First-principles data

Ca2Pd5Au12 in R-3m
functional: DFT (r2SCAN)
Ca 3d projected DOS at the Fermi level (states/eV per Ca atom): 0.14
Pd 4d projected DOS at the Fermi level (states/eV per Pd atom): 0.38
Au 5d projected DOS at the Fermi level (states/eV per Au atom): 0.077